First-principles data

Crystal, Symmetry, Case, Method, Remark, Result
bare Ir(111), -, "loss peak (mostly the Si-H stretch of SiH2 bonded to three Ir; the lower in wavenumber of 2 such) in the infrared difference spectrum (after less before, reacting groups only, field normal to the surface, 20 cm-1 line width) of the step SiH3* → SiH2* + H* (earlier: SiH4 dissociates at its bond to H), 1.0 nm² cell", r2SCAN+rVV10, "such values missed their lab check in r2SCAN+rVV10; one H had left the Si atom beforehand, which the equation doesn't show; the product may have lower forms", harmonic wavenumber 2116 cm-1
ionization of [Ru(C2O4)(H2O)4] in water to its conjugate base [Ru(C2O4)(OH)(H2O)3]⁻ and H⁺, -, "ligand, in any protonation state: oxalate", ωB97M-V/SMD//B3LYP-D4 with 12 explicit outer waters, this method missed its lab check; the method's mean absolute error on like measurements is 1.6 log units, pKa at 25 °C 9.4; standard Gibbs energy of reaction at 25 °C 53.9 kJ/mol
"loss of a C atom from CHCHCCHC* to the Rh(100) surface, leaving CHCHCCH* + C*", -, -, rev-vdW-DF2, not checked against measurements, reaction energy (each species adsorbed separately) -0.91 eV
In on Hf's site near the interface of amorphous HfO2 on amorphous InGaZn4O7, -, "2.0 Å into the amorphous HfO2 from interface 2, at a site bonded to 8 O", TASK, one site in one model; the glass itself may hold the carrier; includes a wider rearrangement of the stack; not converged with the cell's size; the same calculation in HSE06 missed its lab check, transition level above valence band of amorphous InGaZn4O7 (0/-1) 0.40 eV
monoclinic HfO2, No. 14, "yttrium-magnesium pair (Y_Hf–Mg_Hf), q = 0, S = 1/2, approximately C1 symmetry", DD-PBE0 on HSE06 geometries, -, net spin on all the Hf atoms -0.01 electrons; net spin on all the Mg atoms 0.00 electrons; net spin on all the O atoms 1.01 electrons; net spin on all the Y atoms 0.00 electrons
zinc-blende InP, F-43m, "vacancy of In next to interstitial H, charge -1, spin 1/2, about Cs symmetry, nucleus: P with 4 In at 2.56 to 2.57 Å, 4.06 Å from the atom with the most spin, mean of 2 alike", DD-PBE0 on HSE06 geometries, -, net spin on the atom (in its Voronoi cell) 0.046 electrons
pristine p(2×2)-reconstructed Ge(100) with buckled dimers, -, "C atom (bonded to O and 2 C, and to Ge of the surface) of intact adsorbed acetone, adsorbed at an areal density of 0.78/nm²", HSE06 ΔSCF on r2SCAN+rVV10 geometries, -, "core-level C 1s binding energy (from the vacuum level of the adsorbate-free surface, calibrated to one measured line) 289.92 eV"
tetragonal NbAs, No. 109, "freestanding (100) thin film (t = 0.69 nm), 4 atomic planes, ordered array of 2.4 N adatoms per nm² on the upper surface", RPBE on rescaled r2SCAN geometries, functionals differ widely on its moments, largest atomic magnetic moment 0.09 μB; lowest atomic magnetic moment (negative if opposed to the largest) 0.00 μB; net sum of the atomic magnetic moments (per 17-atom cell) 0.23 μB
bare amorphous Al2O3, -, "surface O atom (bonded to 3 Al; 1.3 Å below the adsorbate-free surface's top heavy atom) beside intact adsorbed MeOH, coverage 0.90 per nm²", PBEsol ΔSCF on r2SCAN+rVV10 geometries, "one small patch, and a learned potential made the glass; at best metastable, as a reacted form is lower", "core-level O 1s binding energy (from the vacuum level of the adsorbate-free surface, calibrated to one measured line) 537.44 eV; core-level O 1s binding-energy shift (relative to the substrate's own line) 0.56 eV"
AlH(CH3) on Al/Sc-terminated Al3Sc(111) with 8.6 preadsorbed Br atoms/nm², -, surface cell area 1.16 nm², rev-vdW-DF2, an adsorbed state may be short-lived, shortest bond from adsorbate Al to surface Al 2.83 Å; shortest bond from adsorbate Al to surface Sc 2.86 Å; shortest bond from adsorbate H to surface Sc 1.96 Å; Al-C bond length within the adsorbate 1.96 Å; C-H bond length within the adsorbate 1.10 Å; Al-H bond length within the adsorbate 1.75 Å
MeOH adsorbed on α-cristobalite SiO2(101) with 4.9 OCH3 per nm², -, molecularly adsorbed at 0.61 per nm², ωB97M-V//r2SCAN+rVV10, "not checked against measurements; distant slab atoms move, so it may depend on the cell's size", adsorption energy (negative if bound) -0.49 eV
gaseous AlHCl, -, name: chlorohydridoaluminium, binary-encounter-Bethe (BEB) theory on Hartree-Fock orbitals with an ωB97M-V threshold, this method missed its lab check, peak total electron-impact ionization cross section 7.03 Å²
"4H-SiC(000-1), with one H on each top C atom", -, "etch step (*Si)2CH2 + H(g) → (*Si)CH3 + *Si• (H• breaking the C-Si back bond, from the C side; once the site has reacted with 1 H2), 0.98 nm² cell", HSE06-D3(BJ)//r2SCAN+rVV10, on the hexagonally stacked one of this polytype's two terraces, "calculated gap of the thin slab with its surface states (before the step) 3.49 eV; highest occupied level of the slab (before the step, relative to vacuum) -4.55 eV; lowest unoccupied level of the slab (before the step, relative to vacuum) -1.06 eV; calculated gap of the thin slab with its surface states (at the transition state) 2.16 eV; calculated gap of the thin slab with its surface states (with the products adsorbed) 1.62 eV"
"amorphous mixed oxide of indium, gallium and zinc in the atomic proportions 3:1:2", -, "O atom (bonded to 2 In and 2 Zn; to 2 In and 1 Zn without the defect; 3.80 Å from the defect) at an O vacancy (charge 0; the missing O was bonded to 2 In, 1 Ga and 1 Zn; nearest metals In at 1.7 Å, Ga at 1.8 Å, In at 2.7 Å, Zn at 2.7 Å and Ga at 3.6 Å)", DFT-r2SCAN, such values missed their lab check; a learned potential made the glass, quadrupole coupling C_Q of ¹⁷O -3.30 MHz; field-gradient asymmetry η 0.63
(110) surface of diamond covered with hydrogen except at the reaction site, -, "reaction Cl* + H* → HCl(g) (recombinative desorption) at two bonded surface atoms (C-Cl and C-H), 1.07 nm² surface cell", r2SCAN+rVV10, the saddle may be that of another motion, Bader charge of the reacting H atom at the transition state 0.29 e; Bader charge of the reacting Cl atom at the transition state -0.29 e
[Ni(NH3)4(H2O)2]3+ in water, -, spin-1/2 octahedral complex, B3LYP-D4/C-PCM with no outer waters, -, bond length from Ni to ammonia 1.950 Å; bond length from Ni to water 2.187 Å
"AlN, layered hexagonal, buckling suppressed by constraint, cation-site dopants Mg (8.33%) and Zr (8.33%)", -, "wz (0001) in-plane lattice, ε∥ = 0%, 1 SQS, Al40Mg4Zr4N48", HSE06 on r2SCAN+rVV10 geometries, not checked against measurements, energy relative to the wurtzite film 317.5 meV per formula unit
h-BN, P63/mmc, "C on N's site next to O on N's site, at the measured lattice, charge +1, spin 1/2, about Cs symmetry, nucleus: B with 2 N at 1.43 to 1.44 Å and 1 C at 1.51 Å, 1.51 Å from the atom with the most spin", DFT-HSE06, in a test radical the isotropic part was over 25% off the all-electron value, isotropic ¹¹B hyperfine coupling a -19.4 MHz; axial ¹¹B hyperfine coupling b (A∥ = a + 2b) -1.82 MHz
homogeneous gas-phase protolytic reaction between Si(CH3)(OCH3)3 and CH3OH producing Si(OCH3)4 and CH4, -, -, ωB97X-D3(BJ), -, reaction entropy at 298 K and 1 bar -39.2 J/(mol K); zero-point contribution to the reaction enthalpy -0.8 kJ/mol
zinc-blende CdTe, No. 216, "hydrogen-vacancy pair (H_i–V_Te), charge -1, atom: Te with 4 Cd at 2.82 to 3.25 Å, 4.3 Å from the defect", PBEsol ΔSCF on r2SCAN geometries, "such values missed their lab check, which had only other elements", core-level Te 3d binding-energy shift (relative to the perfect crystal) -0.32 eV
α-GaN, -, "vacancy-manganese pair (V_Ga–Mn_Ga), charge 0, spin 5/2, about Cs symmetry, nucleus: Ga with 4 N at 1.93 to 1.95 Å, 3.16 Å from the atom with the most spin, mean of 2 alike", DD-PBE0 on HSE06 geometries, may be spin-contaminated; the isotropic part lacks core polarization, isotropic ⁶⁹Ga hyperfine coupling a 27.7 MHz; axial ⁶⁹Ga hyperfine coupling b (A∥ = a + 2b) 1.45 MHz
reaction SiBrI* → SiI* + Br* on Si-terminated ZrSi2(021) (axes c < a < b), -, -, harmonic transition-state theory on rev-vdW-DF2, this method missed its lab check on barriers, "log10 of the forward rate constant in s⁻¹ (200 °C) 11.3; log10 of the forward rate constant in s⁻¹ (300 °C) 11.5; log10 of the forward rate constant in s⁻¹ (400 °C) 11.6; log10 of the backward rate constant in s⁻¹ (300 °C, per site at unit coverages) 3.2"
clean AlSb(110) surface, -, "neutral Te atom on Sb's site, 1.61 nm² surface cell", rev-vdW-DF2//r2SCAN+rVV10, "r2SCAN+rVV10 missed its lab check; may include the trapping of the dopant's carrier; the reference's carrier lies at the surface, so it depends on that one's depth", segregation energy from the sixth atomic layer to the top atomic layer (negative if favourable) -0.63 eV; segregation energy from the sixth atomic layer to the second atomic layer (negative if favourable) -0.10 eV; segregation energy from the sixth atomic layer to the third atomic layer (negative if favourable) -0.25 eV; segregation energy from the sixth atomic layer to the fourth atomic layer (negative if favourable) -0.19 eV
a-GeSe2, -, "reaction Se-Se + H2S → Se-SH + H-Se of one molecule with one Se-Se bond, reacting bond 2.34 Å long, chosen for a low transition-state energy, attacked atom Se bonded to 1 Se and 1 Ge, leaving atom Se bonded to 1 Se and 1 Ge, angle 102° to the bond", rev-vdW-DF2 on r2SCAN+rVV10 geometries, the same calculation in r2SCAN+rVV10 missed its lab check on reaction energies; a learned potential made the glass, "reaction energy (from the free gas and the empty glass, negative if favourable) 0.64 eV"
reaction SiH3CH3* → CH3* + SiH3* on Si-terminated tetragonal MoSi2(112) precovered with 19.4 Mo per nm², -, surface cell area 1.24 nm², harmonic transition-state theory on r2SCAN+rVV10//rev-vdW-DF2, the same calculation in rev-vdW-DF2 missed its lab check on clean surfaces' barriers; the surface itself rearranges; the layer rearranges into a lower form than its reference; an adsorbed state may be short-lived, "log10 of the backward rate constant in s⁻¹ (300 °C, per site at unit coverages) -3.5"
Sb at the Mo(110)/Ru(0001) coincidence interface, -, "interfacial solute density of one atom per 1.05 nm², 15:16 surface cells in coincidence at 24.7°, ruthenium layer strained by 3% and 0.9%", DFT-PBEsol, "the same calculation in r2SCAN missed its lab check; an idealized interface, with no sites tried inside the Ru", Rice-Wang change in the work of separation per solute atom (negative if embrittling) (solute on the Mo fracture surface) -2.13 eV
"H atom transfer from adsorbed CH3NH2 to the Si-terminated Mo5Si3(110) surface, leaving CH2NH2*", -, -, r2SCAN+rVV10//rev-vdW-DF2, not checked against measurements, reaction energy (each species adsorbed separately) -0.18 eV
adsorbed CH3CHOH on Mo(110) with preadsorbed (CH3)3CN at 2.9 per nm², -, surface cell area 1.75 nm², optB88-vdW//rev-vdW-DF2, the same calculation in rev-vdW-DF2 missed its lab check on clean surfaces, "formation energy (against CH4(g), H2O(g) and H2(g)) 1.30 eV"
gaseous Ru(OH)3, -, name: trihydroxoruthenium, binary-encounter-Bethe (BEB) theory on G0W0 levels//ωB97X-D3(BJ), not checked against measurements, total electron-impact ionization cross section at 70 eV 12.3 Å²; total electron-impact ionization cross section at 100 eV 12.4 Å²; total electron-impact ionization cross section at 200 eV 10.5 Å²; total electron-impact ionization cross section at 500 eV 6.47 Å²; total electron-impact ionization cross section at 1000 eV 4.01 Å²
bromine loss from adsorbed SiH3Br (SiH3Br* → SiH3* + Br*) on the Si/Ti-terminated C54-TiSi2(131) slab with bulk axes a < b < c, -, -, RPBE//rev-vdW-DF2, not checked against measurements, reaction energy (each species adsorbed separately) -1.18 eV
diamond cubic Si, -, "indium-bismuth pair (In_Si–Bi_Si), lowest-energy structure taken separately for each charge", DD-r2SCAN, -, "relaxation volume (charge 0) 25.9 Å³; slope of the formation energy with tensile biaxial strain in the (001) plane (charge 0) -203 meV/%; slope of the formation energy with tensile strain under uniaxial stress along [110] (charge 0, minimum over orientations) -100 meV/%; slope of the formation energy with tensile strain under uniaxial stress along [110] (charge 0, maximum over orientations) -89 meV/%"
gas-phase abstraction Si(CH3)3(N(CH3)2) + NH2 → Si(CH3)3(N(CH2)(CH3)) + NH3, -, -, transition-state theory with Eckart tunneling on PBE0-D3(BJ)//ωB97X-D3(BJ), -, "log10 of the rate constant in cm³ molecule⁻¹ s⁻¹ (100 °C, high-pressure limit) -12.5; log10 of the rate constant in cm³ molecule⁻¹ s⁻¹ (200 °C, high-pressure limit) -12.6; log10 of the rate constant in cm³ molecule⁻¹ s⁻¹ (300 °C, high-pressure limit) -12.7; log10 of the rate constant in cm³ molecule⁻¹ s⁻¹ (400 °C, high-pressure limit) -12.7"